Calculated properties

Formula  Space group  Case  Functional  Remark  Result
monoclinic Ag2In2SeTe3  C2, monoclinic  Bi dopant on a Te site (site 1 of 2), 1 in every 12 substituted  r²SCANh  doubtful  computed widest gap near the Fermi level 0.674 eV; computed gap between filled and empty levels 0.674 eV
tetragonal intermetallic SrIn8  I4/mmm, tetragonal  neutral Sr self-interstitial, in the indium-rich limit, using a cell of 27 atoms  LDA  doubtful: it includes the strain energy of another functional's geometry  formation energy 0.36 eV
tetragonal Sr2Zr2Sb2OF2  I4/mmm, tetragonal  neutral F self-interstitial, 36 atoms per supercell  HSE12s  -  density of states within about 0.4 eV of the Fermi level 0.230 states/eV per atom
tetragonal intermetallic MnCo5Ga4  P4/mmm, tetragonal  (110) face, 8.0 Å slab  HSE06  doubtful: it includes the strain energy of another functional's geometry  surface energy 1.10 J/m2
trigonal La3P2S  P-3m1, trigonal  (11-20) face, 8.4 Å slab  TM  -  work function 2.76 eV
monoclinic InSbTe2S  Cm, monoclinic  -  LDA  doubtful: the cell and its end members may not have kept one structure  energy of mixing from InSbS3 and InSbTe3 in the P3m1 structure 40.07 meV/atom
orthorhombic intermetallic W2Ru4IrPt  Amm2, orthorhombic  -  HSE06  -  formation energy -0.32 eV/atom
orthorhombic InGa5P2As4  Pmm2, orthorhombic  neutral Ga on the P site (site 2 of 2), 24 atoms per supercell  r²SCAN+D3(BJ)  doubtful  net spin moment of the cell 0.469 μB; largest spin moment on one atom 0.086 μB